DFT results

Formula  Space group  System  Theory  Remark  Result
ZrVTe₄  P2/m  two-dimensional (2D) nanosheet, 2 layers  r²SCAN+D3(BJ)  -  largest spin moment on one atom 1.819 μB
(100) ScNi₂B₂C surface  I4/mmm  5.0 Å film  HSE06  -  density of states within about 0.2 eV of the Fermi level 0.401 states/eV per atom
ScIn₆GaN₈  C2/m  neutral nitrogen self-interstitial (Nᵢ), 32-atom cell, from the pure elements  LDA  doubtful: it includes the strain energy of another functional's geometry  defect formation energy 1.4 eV
CuGa₂Te₄  P-42m  bismuth incorporated on the tellurium sublattice (BiTe), 1 in 16  HSE06  -  density of states within about 0.4 eV of the Fermi level 0.324 states/eV per atom
MgAg₂SnTe₂Se₂  Fmm2  -  HSE06  -  calculated band gap 0.7 eV
Ge₈SiC  Imm2  -  HISS  -  density of states within about 0.4 eV of the Fermi level 0.013 states/eV per atom
(10-10) Hf₃RhAu₂Al₃ surface  P-62m  5.8 Å film  PBEsol+DMFT  -  largest lasting moment of a d shell in the paramagnet 0.000 μB; largest instantaneous moment of a d shell 1.207 μB; mass enhancement of the quasiparticles 1.003
InGa5AsSb5  P3m1  P substituting for Sb (site 1 of 5), 1 in 20  r2SCAN  -  calculated gap between filled and empty levels 0.000 eV